crystal	case	functional	remark	result
monoclinic ZrO2(010) between TiN(001) electrodes with 5.5 more O per nm²	Ti atom (bonded to 5 N at 1.96 to 2.19 Å and 1 Cl at 2.49 Å; bonded to the added Cl; 2.4 Å into the electrode from the electrode's outer plane) at Cl on N's site (in the electrode's outer plane) in a stack	r2SCAN ΔSCF	atoms' shifts narrowly missed their lab check; one small model of the interface	XPS binding-energy shift of Ti 2p from the same atom's defect-free value -0.26 eV
O-vacancy complex with 2 N in place of 2 neighboring O, near the interface between amorphous Al<sub>2</sub>O<sub>3</sub> and the amorphous SiO<sub>2</sub> beneath it	1.2 Å into the a-Al<sub>2</sub>O<sub>3</sub> from interface 1	HSE06	one site in one model; the glass itself may hold the carrier; includes a wider rearrangement of the stack; an unsure charge correction; this method missed its lab check	defect level (-2/-4) above E<sub>V</sub> of a-Al<sub>2</sub>O<sub>3</sub> 4.87 eV